First-principles data

At the r²SCAN+rVV10 level, the (0001) surface of NiGeO3 [R-3] (9.1 Å film) shows a net spin moment of 0.4 μB/atom.
At the vdW-DF2 level, Fe7Co [P4/mmm] shows a net spin moment of 2.3 μB/atom.
According to r2SCAN meta-GGA, the (001) surface of CoNi2 [I4_1/amd, no. 141] (15.5 Å slab) has a net spin moment of 1.1 μB/atom.
According to r2SCAN meta-GGA, the (100) surface of Y3Fe2B2N3 [I4/mmm, no. 139] (5.1 Å slab) has a net spin moment of 0.4 μB/atom.